Q: What does r2SCAN give for Pt on GaN(10-10)?
A: The γ_int is 1.08 J/m2.

Task: estimate the r2SCAN result for Si (111) with a MoSi2 overlayer, with segregated Al.
Answer: γ_int 1.57 J/m2

Q: What does r2SCAN give for InAs (100) with a VIr3 overlayer?
A: The γ_int is 1.11 J/m2.

Task: estimate the r2SCAN result for Ge (100) with a NiB overlayer.
Answer: γ_int 0.74 J/m2

Task: estimate the r2SCAN result for AlN (10-10) with a Hf2Cu overlayer.
Answer: γ_int 1.21 J/m2

Q: What does r2SCAN give for 3C-SiC (110) with a Pd2Si overlayer?
A: The γ_int is 2.22 J/m2.

Task: estimate the r2SCAN result for diamond (100) with a Be overlayer.
Answer: γ_int 4.09 J/m2

Task: estimate the r2SCAN result for β-Ga2O3 (100) with a LaC2 overlayer.
Answer: γ_int -1.02 J/m2

Task: estimate the r2SCAN result for YTe on 6H-SiC(0001).
Answer: γ_int 1.47 J/m2

Q: What does r2SCAN give for ZnS (110) with a WIr overlayer?
A: The γ_int is 1.82 J/m2.

Task: estimate the r2SCAN result for β-Ga2O3 (-201) with an AuGa overlayer.
Answer: γ_int 0.97 J/m2

Q: What does r2SCAN give for InGaAs2 (001) with a Cr3Si overlayer?
A: The γ_int is 1.95 J/m2.

Task: estimate the r2SCAN result for 6H-SiC (0001) with an AuSb2 overlayer.
Answer: γ_int 1.76 J/m2

Task: estimate the r2SCAN result for 6H-SiC (0001) with a MgB2 overlayer.
Answer: γ_int 0.98 J/m2

Task: estimate the r2SCAN result for La3S4 on β-Ga2O3(100).
Answer: γ_int -0.66 J/m2

Task: estimate the r2SCAN result for ZnO (0001) with a TaIr3 overlayer.
Answer: γ_int 0.87 J/m2

Task: estimate the r2SCAN result for Ga2AsP (110) with a BePd overlayer.
Answer: γ_int 0.97 J/m2

Q: What does r2SCAN give for InP (100) with a Ba overlayer?
A: The γ_int is -1.86 J/m2.

Task: estimate the r2SCAN result for 3C-SiC (100) with a V3Sb overlayer.
Answer: γ_int 2.40 J/m2

Q: What does r2SCAN give for BeTe (001) with a V3Rh overlayer?
A: The γ_int is 1.35 J/m2.

Q: What does r2SCAN give for GaN (000-1) with a Ga overlayer?
A: The γ_int is 0.93 J/m2.

Q: What does r2SCAN give for SiGe (110) with a TaIr overlayer?
A: The γ_int is 1.03 J/m2.

Task: estimate the r2SCAN result for LaPt2 on InGaAs2(001).
Answer: γ_int 0.17 J/m2

Q: What does r2SCAN give for ZnO (000-1) with a ScAg overlayer?
A: The γ_int is -4.67 J/m2.